{"compound": "(101) face of alpha-cristobalite SiO2 with 2.4 O-bound trimethylsilyl groups and 2.4 OH groups per square nanometre", "system": "O atom (in O3; bonded to O, and to C of the surface; accepting an H bond from O) of reacted O3 (turned into CH3O3 (with CH3 from the slab, on Si)), coverage 0.61 per nm²", "method": "r2SCAN ΔSCF on r2SCAN+rVV10 geometries", "remark": "its lab check passed, but had no case like this; one of several forms of this termination; other products may be lower", "initial-state contribution to the substrate-referenced oxygen 1s binding-energy shift [eV]": 2.04}
{"compound": "amorphous InGaZnO with metal composition In:Ga:Zn = 2:1:1 in atomic ratio", "method": "DFT-r2SCAN", "remark": "a learned potential made the glass", "⟨CN⟩ of O": 3.54}
{"compound": "unsupported (111) nanosheet comprising 5 cationic layers of m-HfO2 (P21/c)", "system": "with 4 HF taken up on each face per 49 Å² cell", "method": "PBEsol on r2SCAN+rVV10 geometries", "remark": "not checked against measurements", "E_surf (mean of both faces, relative to the crystal and free HF at 0 K) [J m⁻²]": -0.83, "energy measured from the monoclinic (P21/c) bulk and a reservoir of free HF at 0 K [meV per cation]": -252.1, "ΔE_ads per HF vs. the bare slab (exothermic if negative) [eV]": -1.693}
{"compound": "perovskite-structured SrZrO3", "system": "(111) film at -2% biaxial strain, space group P21/c, pseudocubic axes a ≤ b ≤ c", "method": "DFT-PBEsol", "remark": "the same calculation in PBEsol on the r2SCAN+rVV10 structure missed its lab check", "electronic dielectric constant along a": 4.65, "optical dielectric constant along the b axis": 4.68, "clamped-ion dielectric constant in the c direction": 4.68}
{"compound": "diamond cubic Si", "space_group": "Fd-3m", "system": "Au on Si's site next to interstitial F, charge +2, Cs but nearly C3v symmetry", "method": "RPBE at r2SCAN's lattice", "defect bond length d_F-Si from a single-k-point calculation in the 64-site supercell [angstrom]": 1.643}
{"compound": "Ir(111) under a methylated silica monolayer that faces it with 4 methyl groups per Si8O12 cell", "system": "a model of a low-k dielectric", "method": "RPA", "remark": "not checked against measurements; an idealized interface; sensitive to the k-points", "work of adhesion [J m⁻²]": 0.137}
{"compound": "neutral Fe atom interacting with a neutral Co atom in vacuum", "system": "lowest electronic state found, positive if the Co end is positive", "method": "scalar-relativistic r2SCAN", "dipole moment at a separation of 0.6 Å [D]": -0.21, "dipole moment at a separation of 0.7 Å [D]": -0.82, "dipole moment at a separation of 0.8 Å [D]": -0.47, "dipole moment at a separation of 0.9 Å [D]": -0.79, "dipole moment at a separation of 1 Å [D]": -0.04, "dipole moment at a separation of 1.1 Å [D]": -0.05}
{"compound": "clean bixbyite In2O3(111) surface", "system": "surface O atom (bonded to H and 3 In; 0.1 Å above the adsorbate-free surface's top heavy atom) beside reacted acetylacetone (enol) (split into C5H7O2 (on In) and H (on O)), coverage 0.56 per nm²", "method": "r2SCAN on r2SCAN+rVV10 geometries", "remark": "other products may be lower", "atoms-in-molecules (AIM) charge on O in the ground state [e]": -1.31, "Bader charge on O in the core-hole state, including the charge of the hole [e]": -0.84}
{"compound": "neutral C atom interacting with a neutral Mg atom in vacuum", "system": "lowest electronic state found, head-on collision, by centre-of-mass energy", "method": "scalar-relativistic MP2", "remark": "not checked against measurements", "minimum internuclear distance at a collision energy of 1 eV [angstrom]": 1.566, "minimum internuclear distance at a collision energy of 3 eV [angstrom]": 1.458, "minimum internuclear distance at a collision energy of 10 eV [angstrom]": 1.245, "minimum internuclear distance at a collision energy of 30 eV [angstrom]": 0.934, "minimum internuclear distance at a collision energy of 100 eV [angstrom]": 0.645, "minimum internuclear distance at a collision energy of 300 eV [angstrom]": 0.4486}
{"compound": "gas-phase ion-pair formation e⁻ + MoCl5(OMe2) → MoCl4(OMe2)⁺ + Cl⁻ + e⁻", "method": "B2GP-PLYP-D3(BJ)//ωB97X-D3(BJ)", "remark": "not checked against measurements", "Eth (thermochemical, 0 K) [eV]": 6.42}
{"compound": "a free-standing (101) film of 6 cation layers cut from rutile (P42/mnm) SnO2", "system": "at +2% biaxial strain, bare", "method": "r2SCAN+rVV10", "remark": "the same calculation in HSE06 missed its lab check; the k-mesh can miss a band edge", "bulk-referenced ionization potential (average of the two surfaces) [eV]": 7.67}
{"compound": "β-Si3N4", "space_group": "No. 176", "system": "point defect Sb_{Si}, net spin 1 μB at charge 0 and 0 μB at charge -1, in a metastable form at charge 0", "method": "DFT-r2SCAN", "remark": "it has rearranged away from the named sites; one charge is never the lowest (negative U); such values missed their lab check", "PL FWHM (0 K, electron capture, initial charge 0) [eV]": 0.65}
{"compound": "near-interface Ge dangling bond with three Ge back-bonds at HfO2/Ge(001)", "system": "0.7 Å into the Ge from interface 2, the lower (001) face of Ge against HfO2, total charge 0, reaction: Ge• + H2 → Ge-H + H", "method": "r2SCAN + transition-state theory with a kT/h prefactor", "remark": "one path at one site in one model; the released atom ends up bonded, not free; an end point may not be fully relaxed; more than one step, with one saddle converged; not checked against measurements", "log10 of the forward rate constant (s⁻¹) from the ZPE-corrected barrier at 125 °C": 3.8, "log10 of the forward rate constant (s⁻¹) from the ZPE-corrected barrier at 400 °C": 7.8}
{"compound": "Ti5Si3", "space_group": "P63/mcm", "system": "dissolved Zn, rich limits set by the pure elements or spontaneous vacancies, ignoring other compounds", "method": "RPBE on r2SCAN geometries", "remark": "the same calculation in r2SCAN missed its lab check", "Ti-rich equilibrium activation enthalpy of diffusion via V_Ti, with its most stable site as the zero of energy [eV]": 6.70, "equilibrium activation energy for diffusion by the Ti vacancy mechanism, relative to its most stable site (Si-rich limit) [eV]": 3.56}
{"compound": "Ru(0001), with a quarter layer of O in hcp hollows (2×2)", "system": "O atom (bonded to O, and to 2 Ru of the surface) of intact adsorbed O2, coverage 0.99 per nm²", "method": "r2SCAN+rVV10", "remark": "at best metastable, as a reacted form is lower", "bonded O–O distance [angstrom]": 1.44, "distance from O to the nearest surface Ru atom [angstrom]": 2.09, "longest adsorbate–surface O–Ru bond [angstrom]": 2.10, "height above the topmost non-hydrogen atom of the adsorbate-free surface [angstrom]": 0.5}
{"compound": "wurtzite GaN", "space_group": "No. 186", "system": "(S_{N}–H_{i}) defect complex, charge 0, atom: N with 4 Ga at 1.91 to 1.97 Å, 2.4 Å from the defect", "method": "DFT-r2SCAN", "QTAIM atomic charge of N in the ground state [e]": -1.61, "change in N Bader charge relative to the perfect crystal [e]": 0.00}
{"compound": "the gas-phase protolysis MoF6 + HCl → MoClF5 + HF", "method": "ωB97X-D3(BJ)", "r(Mo–F) of the reacting bond in the first reactant [angstrom]": 1.82, "Mayer bond order of the reacting Mo-F bond in the first reactant": 0.97, "atomic charge of Mo in the first reactant from Hirshfeld population analysis [e]": 1.15, "R_H–Cl (reacting bond in reactant 2) [angstrom]": 1.28, "Mayer bond order of the second reactant's reacting hydrogen–chlorine bond": 0.99}
{"compound": "the reaction CH3N(CH)CH3* → N(CH3)2* + CH* on Al-terminated Al3Ti(110)", "method": "harmonic transition-state theory on RPBE//rev-vdW-DF2", "log10 of the forward rate coefficient in s⁻¹ at 200 °C": 8.1, "log10 of the forward rate coefficient in s⁻¹ at 300 °C": 9.1, "log10 of the forward rate coefficient in s⁻¹ at 400 °C": 9.8, "common logarithm of the rate constant of the back reaction in s⁻¹ per site, at 300 °C and unit coverages": 1.5}
{"compound": "amorphous In-Ga-Zn oxide (In:Ga:Zn = 2:1:2)", "system": "Zn atom (bonded to 4 O; 3.65 Å from the defect) at an O vacancy holding one H (charge +1; as H on metal; the missing O was bonded to 2 Ga and 1 Zn; nearest metals Ga at 1.8 Å, Zn at 2.1 Å, Ga at 2.3 Å, Zn at 2.9 Å and In at 3.2 Å)", "method": "DFT-r2SCAN", "remark": "not checked against measurements; a learned potential made the glass; without the cell's charged background, about 0.2 eV higher per unit of positive charge; with the core hole its sign may differ", "initial-state contribution to the Zn 1s binding energy shift from the average over Zn atoms in the defect-free film [eV]": -0.02, "Zn 1s BE shift (initial state only, same atom, defective minus pristine) [eV]": -0.13}
{"compound": "WO2Cl2 on hydroxylated α-Al2O3(0001) with 15.3 bridging OH per nm²", "system": "coverage 0.73 per nm², intact", "method": "ωB97M-V//r2SCAN+rVV10", "remark": "not checked against measurements; a bond of the surface opens", "adsorption energy (negative if bound) [eV]": -1.21}
{"compound": "clean Ge(001)-(2×1)", "system": "reaction SiH2Cl2(g) → SiHCl2* + H* (dissociative adsorption; SiHCl2 goes to the Ge atom and H to the Si atom) at the two atoms of one dimer (bare Ge and bare Si), 2.56 nm² cell", "method": "r2SCAN+rVV10", "remark": "not checked against measurements", "energy of adsorption before reaction, with negative values for bound states [eV]": -0.53, "product energy referenced to the separated reactants [eV]": -2.07}
{"compound": "amorphous In-Ga-Zn oxide (In:Ga:Zn = 4:1:1)", "system": "Zn atom (neighbours O at 1.90, 1.97 and 2.01 Å; H at 1.65 Å; nearest metal Ga at 2.89 Å; 1.65 Å from the defect) at interstitial H (charge -1; as H on metal; nearest metals Zn at 1.7 Å, Ga at 1.7 Å, Zn at 2.3 Å, Zn at 2.7 Å and Ga at 3.1 Å)", "method": "DFT-r2SCAN", "remark": "such values missed their lab check; a learned potential made the glass; usually not the lowest form at this charge", "⁶⁷Zn NMR quadrupolar coupling parameter C_Q [MHz]": -18.2, "quadrupolar asymmetry parameter ηQ": 0.69}
{"compound": "breakdown of Al(C2H5)3Cl already adsorbed on Al-terminated θ-CuAl2(001) into co-products Al(C2H5)2Cl* and C2H5*", "method": "harmonic transition-state theory on optB88-vdW//rev-vdW-DF2", "remark": "the same calculation in rev-vdW-DF2 missed its lab check on barriers", "log10 of the forward rate coefficient in s⁻¹ at 200 °C": 8.3, "log10 of the forward rate coefficient in s⁻¹ at 300 °C": 9.0, "log10 of the forward rate coefficient in s⁻¹ at 400 °C": 9.5, "common logarithm of the rate constant of the back reaction in s⁻¹ per site, at 300 °C and unit coverages": 4.3}
{"compound": "bare CoSi2(111), ending in a Si-Co-Si trilayer", "system": "O atom (bonded to N, and to Si of the surface) of intact adsorbed NO, coverage 0.91 per nm²", "method": "r2SCAN ΔSCF on r2SCAN+rVV10 geometries", "remark": "not checked against measurements", "O 1s BE shift from O with 2 bonded H neighbors in H2O vapor (WF of the adsorbate-free surface added) [eV]": -3.44, "initial-state O 1s CLS vs O bonded to 2 H in H2O(g), after adding Φ of the adsorbate-free surface [eV]": 1.87, "final-state (FS) term of the O 1s CLS (ref. O bound to 2 H in H2O gas, adsorbate-free surface WF added) [eV]": -5.31}
{"compound": "antiperovskite Ti3AlN", "system": "r2SCAN structure", "method": "LAK + Boltzmann transport with a constant mean free path", "remark": "not checked against measurements; the lattice has imaginary phonons at 295 K in one or more functionals", "Δρ⊥/ρ0 (orbital, averaged over three axes, Bλ = 100 T·nm) [%]": 2.1, "Δρ⊥/ρ0 (orbital, averaged over three axes, Bλ = 1000 T·nm) [%]": 71, "orbital Δρ∥/ρ0 averaged over three axes at Bℓ = 100 T·nm [%]": 1.3, "orbital Δρ∥/ρ0 averaged over three axes at Bℓ = 1000 T·nm [%]": 28}
{"compound": "O vacancy near the interface of Hf0.5Zr0.5O2 on SiO2 on Si(001)", "system": "1.7 Å into the amorphous Hf0.5Zr0.5O2 from interface 2, the first interface of SiO2 with Hf0.5Zr0.5O2, total charge +1, reaction: H in the O vacancy → the vacancy + H on a nearby anion", "method": "HISS", "remark": "one path at one site in one model; not checked against measurements", "energy barrier from the initial state to the transition state [eV]": 2.19, "barrier height for the reverse reaction [eV]": 0.39, "reaction energy ΔEr (EFS − EIS) [eV]": 1.80}
{"compound": "substitutional F at the O site in a-InGaZnO with In:Ga:Zn = 5:1:6", "system": "at an O site originally bonded to In at 1.99 Å, In at 2.19 Å, In at 2.20 Å, In at 2.24 Å", "method": "DFT-r2SCAN", "remark": "a learned potential made the glass; not checked against measurements; one site in one model", "O-vacancy filling reaction energy vs. ½F2 (q_empty = 0, q_filled = +1, EF at CBM, favorable below zero) [eV]": -3.80, "O-vacancy filling reaction energy vs. ½F2 (q_empty = +2, q_filled = +1, EF at CBM, favorable below zero) [eV]": -3.15}
{"compound": "gaseous CoHF⁻", "system": "triplet, anion of: fluorohydridocobalt", "method": "ωB97X-D3(BJ)", "mode 1 harmonic frequency (4 modes sorted low to high) [cm^-1]": 423, "mode 2 harmonic frequency (4 modes sorted low to high) [cm^-1]": 424, "mode 3 harmonic frequency (4 modes sorted low to high) [cm^-1]": 506, "mode 4 harmonic frequency (4 modes sorted low to high) [cm^-1]": 1624}
{"compound": "H at the Σ9 (221)[1-10] symmetric tilt grain boundary in bcc Mo", "system": "1.12 solute atoms per nm²", "method": "RPBE", "remark": "the same calculation in r2SCAN missed its lab check", "most negative segregation energy among the sites, from the most stable site in bulk Mo (negative = attractive) [eV]": -0.84}
{"compound": "the gas-phase dissociative electron attachment e⁻ + SeF3 → SeF2⁻ + F", "method": "PBE0-D3(BJ)//ωB97X-D3(BJ)", "remark": "not checked against measurements", "Eth (thermochemical, 0 K) [eV]": 0.60}
{"compound": "Pd-site vacancy at the Pd/Si-terminated surface of the Fe2P-type Pd2Si(10-10) slab", "system": "ideal cut, lowest-energy termination", "method": "DFT-r2SCAN", "remark": "not checked against measurements; the crystal distorts easily, so it may depend on the cell", "effective formation energy at 300 °C relative to the stoichiometric bulk crystal [eV]": 0.30}
{"compound": "P21/c HfO2 with 6.25% of the cations replaced by Er, charge-balanced by O vacancies at 1.56% site concentration", "system": "clamped to the polar phase's (001) plane at -2% biaxial strain, in its own lowest orientation, one quasi-random Hf30Er2O63 cell", "method": "r2SCAN+rVV10", "density [g/cm^3]": 10.331, "effective IR-active phonon frequency [cm^-1]": 361}